Calculated properties

Crystal	Symmetry	Case	Theory	Remark	Result
CdZnSSe	Pmc21	+1.2% uniaxial strain along [010]	GGA-PBEsol	-	lattice constant a 3.974 Å; lattice constant b 7.128 Å; lattice constant c 6.647 Å; density 5.095 g/cm³; mean distance to the nearest neighbour 2.422 Å; shortest distance from Cd to its first shell of neighbours 2.530 Å
InAlAsSb	Pm	+2.25% strain along [100], no Poisson relaxation	r²SCAN	-	mean distance to the nearest neighbour 2.597 Å; shortest distance from As to its first shell of neighbours 2.485 Å; longest distance from As to its first shell of neighbours 2.742 Å
HfTiTe4	P-3m1	-	GGA-PBE	doubtful: it includes the strain energy of another functional's geometry	formation energy -0.75 eV/atom
η-AuSn4	Ccce	-0.8% biaxial strain parallel to (010)	GGA-PBE	doubtful	energy relative to the unstrained cell 1.120 meV/atom
orthorhombic gadolinium scandate	-	+2% biaxial strain parallel to (001)	GGA-PBE	-	largest spin moment on one atom 6.777 μB; energy relative to the unstrained cell 8.221 meV/atom; mean in-plane stress, positive in tension 5.291 GPa
NbVW2	P2/m	-2.4% [010] uniaxial strain	SevenNet-l3i5 (machine-learned potential)	-	energy relative to the unstrained cell 3.531 meV/atom; uniaxial stress, positive in tension -2.788 GPa
Cs2SnPbI6	P4/m	-	PBE+D3	doubtful: it includes the strain energy of another functional's geometry	formation energy -1.45 eV/atom
ScCuH2F2	R3m	-	LDA	doubtful: it includes the strain energy of another functional's geometry	formation energy -1.53 eV/atom
Zn4ZrSb2As2	P4/mmm	-3% biaxial strain parallel to (001)	GGA-PBEsol	-	volume 20.9 Å³/atom
PbSi4C5	R3m	+0.5% uniaxial strain along [0001]	GFN1-xTB (tight binding)	-	calculated smallest direct gap 2.286 eV
NaBiTe2	Fdd2	-	GGA-PBE	doubtful: it includes the strain energy of another functional's geometry	energy relative to the P4/mmm structure -86.38 meV/atom
PtZnO2	P4/nmm	-	rev-vdW-DF2	-	calculated band gap 0.75 eV
Hf2Ti3Mo3N8	Pm	+0.5% [001] uniaxial strain	GGA-PBE	-	density of states within about 0.4 eV of the Fermi level 0.369 states/eV per atom; energy relative to the unstrained cell 0.253 meV/atom; uniaxial stress, positive in tension 1.477 GPa
In7AlSb7As	Pm	-	revTPSS	doubtful: it includes the strain energy of another functional's geometry	formation energy -0.04 eV/atom
Li9Pb4	P6_3/mmc	-	RPBE	doubtful: it includes the strain energy of another functional's geometry	formation energy -0.26 eV/atom
bixbyite indium(III) oxide	-	-2% biaxial strain parallel to (001)	PET-OMAD-S (machine-learned potential)	-	energy relative to the unstrained cell 7.777 meV/atom; mean in-plane stress, positive in tension -4.874 GPa